Calculations on the (100) tetragonal In2TeS4 surface (space group I4/m) (10.9 Å thin film) with HSE06 yield an ionization energy of 6.72 eV. With r2SCAN, we obtain for neutral C at an interstitial site in trigonal PtLaMg (space group P31m) (pure-element reservoirs, 27-atom supercell) a defect formation energy of 1.10 eV. With PET-MAD-S 1.6 (machine-learned potential), we obtain for a Si-on-C substitution (site 3 of 3) in rhombohedral Ti4Hf4C5 (space group R3m) (substitution level 1/10) a substitution energy of 2.24 eV. With HSE06, we obtain for a neutral Ir vacancy defect in hexagonal IrB3 (space group P63/mmc) (32-atom supercell, Ir-rich conditions) (remark: doubtful: it includes the strain energy of another functional's geometry) a defect formation energy of 0.50 eV. With HISS, we obtain for a (110) thin film of Pt2TaMg (around 12 Å in thickness) a work function of 4.52 eV. Calculations on the (100) surface of SrCuSeF (space group P4/nmm) (6.0 Å film) with N12-SX (remark: doubtful: it includes the strain energy of another functional's geometry) yield a surface energy of 0.63 J/m2. With PBEsol, we obtain for a neutral La vacancy defect (site 2 of 3) in monoclinic La4Sb3O4 (space group C2) (33-atom host supercell) a mean outward shift of the defect site's first shell of neighbours of 0.321 Å and a largest shift of a host atom of 0.754 Å. With HSE06, we obtain for a neutral Pt vacancy defect in tetragonal Al2Cu2PtRhTi2 (space group P-4m2) (32-atom host supercell) a density of states within about 0.4 eV of the Fermi level of 0.462 states/eV per atom. With PBEsol, we obtain for orthorhombic Fe2CuSrF8 (space group Cmmm) a net moment of 0.75 μB/atom. With PBEsol, we obtain for the (100) CrB-type vanadium monoboride surface (4.5 Å thin film) a density of states within about 0.2 eV of the Fermi level of 0.938 states/eV per atom. With MN15-L, we obtain for B substituting for C in CdFeC2O6 (space group R-3) (1 in 8) a calculated gap between filled and empty levels of 0.000 eV. Calculations on a Sn-on-P substitution (4-fold site) in triclinic Zn2Sr2P3 (space group P-1) (substitution level 1/12) with PBEsol yield a substitution energy of 1.84 eV.